Computed values

r²SCAN+rVV10 gives a single Ru_ad on Si(111) with all top-layer Si atoms singly Cl-terminated (remark: the adatom is metastable, as it's lower once it enters or rearranges the surface; it lies within the top layers, so is no ordinary adatom; may depend on the cell and k-mesh) a nearest-neighbour distance to Si at the preferred adsorption site of 2.32 angstrom, a height above the topmost atom of the clean surface at the most stable adsorption site of -1.97 angstrom, a Bader charge at the most stable site of -0.85 e and an unsigned Hirshfeld spin moment of the adatom in its ground-state adsorption site of 0.12 μB. r²SCAN+rVV10 predicts that an adsorbed Au monomer on clean NiSi(010) (Miller indices referred to the Pnma cell with shortest edge b) (remark: the thin slab distorts; the surface is metastable, as it has a lower form) has an adatom–Si bond length (shortest) at the lowest-barrier diffusion transition state of 2.37 angstrom, an elevation above the unadsorbed surface's outermost atom at the activated state of the easiest hop of 1.59 angstrom, a net Bader charge at the saddle point of the lowest-energy hopping path of -0.72 e and a magnitude of the adatom's Hirshfeld magnetic moment (spin only) at the easiest hop's transition state of 0.00 μB.